Simulation summary

* ScInSiGeO7 in C2, #5, C2 order with 100% unlike pairs: PBE (remark: doubtful) hole mass (harmonic mean over directions) 2.184 m_e
* Ge9Si5 in R3m, #160: MACE-MPA-0 (machine-learned potential) elastic constant C44 37.74 GPa, Poisson's ratio (Hill average) 0.261, Vickers hardness (empirical estimate) 6.497 GPa, longitudinal speed of sound in a polycrystal 5.599 km/s, transverse speed of sound in a polycrystal 3.184 km/s, elastic Debye temperature 375.0 K
* Sn3Ge2Si in P3m1, #156: MACE-MPA-0 (machine-learned potential) bulk modulus 59 GPa
* ordered Sn0.25Ge0.75 in P-6m2, #187: GFN1-xTB (tight binding) volume 26 Å³/atom
* ordered Hf0.5Ti0.5O2 in P2_1/c, #14, -1% uniaxial strain along [100]: PBE calculated band gap 2.2 eV; vs measured: Hf0.5Ti0.5O2 (orthorhombic, Pbcn): optical gap 3.42 eV (nanostructure, nanocrystalline sputtered film, allowed indirect transition, optical transmission)
* Pb2ZrSnO6 in P4mm, #99: PBEsol formation energy -2.0 eV/atom
* Fe7CoPtNi5 in P4mm, #99: EAM (force field) (remark: without LO-TO splitting) highest zone-center phonon frequency 297 cm-1
* InGa2Al2As5 in Cm, -1% biaxial strain in the (001) plane: r2SCAN+D3(BJ) hole mass (harmonic mean over directions) 0.188 m_e